Simulation summary

| formula | symmetry | case | functional | remark | result |
|---|---|---|---|---|---|
| Y2HfS5 (103) | Pnma | - | r2SCAN | - | surface energy 0.70 J m-2 |
| BaRhPdBi2 | P21/m | (100) surface | r²SCAN+rVV10 | - | WF 3.75 eV |
| Bi4NbO7Cl3 | Cm | - | r²SCAN+D4 | - | modulus of rigidity (G) 31 GPa; Young modulus 80 GPa |
| Ca7CdO8 | Fm-3m | - | r2SCAN | - | atomic volume 13.7 A^3/atom |
| B6O3N4 | P-62m | - | r2SCAN | - | magnetic moment per atom 0.00 μB per atom |
| GePBr | Pnma | - | r2SCAN | - | atomic volume 26.6 A^3/atom |
| CdZnIn2Ga2Sn2As4P4 | P1 | no spin | r²SCAN+rVV10 | - | atomic volume 24.4 A^3/atom |
| MgZnO2 | Pmmn | - | r2SCAN | - | formation enthalpy -2.25 eV atom⁻¹ |
| Ba2RhTaO6 | Fm-3m | - | r2SCAN | - | formation enthalpy -2.73 eV atom⁻¹ |
| Pd4In3GaSb4 | P-43m | - | r2SCAN | - | density ρ 8.32 g/cm3; E_compound − E_competing phases 61 meV per atom; atomization energy per atom 3.44 eV atom⁻¹; Fermi-level density of states 0.36 per eV per atom |
| SrMn4(PO4)6 | R-3 | - | r²SCAN+U | - | density ρ 3.53 g/cm3; E_compound − E_competing phases 10 meV per atom |
| CuZnSiP5 | I-4 | neutral Cu vacancy, Cu-rich regime | r2SCAN | - | E_f 1.58 eV |
| YNb3O6 | P-1 | - | r2SCAN | - | formation enthalpy -2.82 eV atom⁻¹ |
| GaSiTe | R-3m | - | G₀W₀@r²SCAN | - | computed Eg (G0W0) 1.66 eV |
| PtIn | Pm-3m | - | r2SCAN | - | bulk modulus B 161 GPa |
| PbCuV2O8 | C2/m | - | r²SCAN+U | - | density ρ 5.33 g/cm3; E_compound − E_competing phases 51 meV per atom |
| Sr2Pb3O8 | C2/m | - | r2SCAN | - | density ρ 7.20 g/cm3; E_compound − E_competing phases -2 meV per atom; atomization energy per atom 4.39 eV atom⁻¹ |
| NaGaO2 | Pnma | interstitial H | a hydrogen-like model (on r²SCAN+rVV10's band mass) | a hydrogen-like estimate | interstitial H donor level below the CBM (HSE06) 0.10 eV; deepest defect transition level measured from the nearer of the VBM and CBM (HSE06) 0.10 eV |
| Hf2TiGeO8 | I-4 | - | r²SCAN+rVV10 | - | closest approach in energy of the top valence band to the next lower band around the VBM 0.00 eV; smallest principal effective mass of holes 2.19 m_e; hole effective mass in the heaviest direction 4.70 m_e; depth of the highest opposite-spin valence state below the valence band maximum 0.00 eV; splitting between the top two valence bands at the VBM 0.00 eV |
| plumbojarosite (PbFe6(SO4)4(OH)12) | - | - | r²SCAN+U+rVV10 | - | formation energy of the most stable exchange antisite pair 3.58 eV |
| LiGa4Al12As16 (110) | I-43m | - | RPBE | - | adsorption energy of atomic nitrogen at the GGA-RPBE level -0.17 eV |
| rhombohedral alite (Ca3SiO5) | - | (10-14) face | r2SCAN | perhaps lowered by a distortion | surface energy 1.63 J m-2 |
| NaBiTiO4 | Pbcm | - | r²SCAN+rVV10 | - | electron density-of-states effective mass 2.74 m_e; valence-band DOS effective mass 6.73 m_e; smallest splitting between the lowest and next conduction bands near the conduction band minimum 0.00 eV; effective electron mass mn* in the direction of lowest mass 0.66 m_e; magnitude of the exchange splitting of the conduction band edge 0.00 eV; energy separation to the next conduction band at the CBM 0.00 eV |
| LiSr2IrO6 | P1 | - | r2SCAN | the magnetic order is undecided | magnetic moment per atom 0.20 μB per atom |
| MgAs2O5 | P-1 | - | r2SCAN | - | density ρ 3.32 g/cm3; E_compound − E_competing phases 15 meV per atom; atomization energy per atom 4.49 eV atom⁻¹ |
| Ni3Ga3Si4 | Im-3m | - | r2SCAN | - | density ρ 6.12 g/cm3; atomization energy per atom 4.37 eV atom⁻¹; Fermi-level density of states 0.159 per eV per atom |
| FeNi6Si (112) | P4/mmm | - | r2SCAN | - | surface energy 2.15 J m-2 |
| Pt2ZrAl (11-23) | P6_3/mmc | - | PBEsol | - | WF 4.17 eV |
| TlReO3 | C2/c | - | r²SCANh | - | atomic volume 15.9 A^3/atom |
| CsAcTe2 | Fd-3m | - | r²SCAN+rVV10 | - | computed electronic band gap 1.94 eV |
| Ba4Eu4Zn3PtO15 | P6_3mc | - | r2SCAN | - | bulk modulus B 109 GPa |
| LiTlBaMg(PO4)2(SO4) | P-3 | (0001) face | r²SCAN+rVV10 | - | ionization energy 9.88 eV |